First-principles data

crystal, space group, system, functional, ionization potential [eV]
KAg2PSe4, I-42m, "(100) surface, 13.7 Å film", HISS, 5.54
orthorhombic PbSn2Te3, #71, "(010) slab, 15.9 Å thick layer", DFT (r2SCAN), 4.32